At the PBEsol level, ScAl2GaN4 (Cmmm) shows a mean electron mass of 0.52 electron masses.
According to HISS+SOC, CAtN (R3m) (on the lattice of CIN) (remark: doubtful) has a mean electron mass of 0.98 electron masses.
At the PBEsol level, monoclinic KBrI6 (No. 12) shows a mean electron mass of 0.21 electron masses.
At the PBEsol level, rhombohedral nickel monoxide (No. 166) (-0.75% uniaxial strain parallel to [1-100]) (remark: doubtful) shows a mean electron mass of 0.90 electron masses.
According to TASK, zinc-blende beryllium selenide (No. 216) ((111) in-plane biaxial strain of -1%) has a mean electron mass of 0.33 electron masses.
At the r²SCAN level, tetragonal MgAl2GeN4 (No. 121) shows a mean electron mass of 0.34 electron masses.
At the LDA level, O1-nickel(IV) oxide (remark: doubtful: it relaxed to a cell whose proportions differ from the given one's by over 8%) shows a mean electron mass of 0.64 electron masses.
According to PBEsol, tetragonal CsK2AsO4 (No. 121) (-1% uniaxial strain parallel to [110]) has a mean electron mass of 0.43 electron masses.
According to TASK, monoclinic calcium magnesium sulfide CaMg2S3 (No. 12) (remark: doubtful) has a mean electron mass of 0.44 electron masses.
At the OFR2 level, trigonal cesium mercury gallium fluoride CsHgGaF6 (No. 149) shows a mean electron mass of 0.74 electron masses.
According to r²SCAN, Cs2Ca2PAs (I-4m2) has a mean electron mass of 0.55 electron masses.
At the r²SCAN level, orthorhombic Mg3HgTeSe3 (No. 46) shows a mean electron mass of 0.16 electron masses.
At the r2SCAN+rVV10 level, triclinic C12H12Cl4N2Ni (No. 2) shows a mean electron mass of 1.04 electron masses.
According to PBEsol+U, orthorhombic tantalum molybdenum oxide Ta2MoO8 (No. 35) has a mean electron mass of 0.63 electron masses.
At the r2SCAN+rVV10 level, orthorhombic Ge2SeTe (No. 31) shows a mean electron mass of 0.31 electron masses.
At the PBEsol level, rhombohedral K4MgAsP (No. 160) shows a mean electron mass of 0.20 electron masses.
According to rVV10, monoclinic C6H4BCl3N2S (No. 12) (remark: doubtful) has a mean electron mass of 4.25 electron masses.
At the LDA level, monoclinic CdSbO2F (No. 11) shows a mean electron mass of 0.80 electron masses.
At the PBEsol level, rhombohedral Pb2Zn2S3Te (No. 160) (same cell size and shape as Pb2Cd2S3Te) shows a mean electron mass of 0.73 electron masses.
According to r²SCAN, triclinic HgZn2Cd2STe4 (No. 1) has a mean electron mass of 0.09 electron masses.
At the LMBJ level, orthorhombic K4Au2PBi (No. 38) (ε = +2% along [100], all other strain components zero) shows a mean electron mass of 0.48 electron masses.
According to HSE06, orthorhombic Mg5TeSe4 (No. 71) (remark: doubtful) has a mean electron mass of 0.28 electron masses.
According to HSE06+D3, trigonal Ga3AlSe2S2 (No. 156) (+2.4% uniaxial strain parallel to [1-100]) has a mean electron mass of 0.50 electron masses.
According to HLE16, monoclinic Mg3Al2SiO8 (No. 8) ((010) in-plane biaxial strain of +1%) has a mean electron mass of 0.45 electron masses.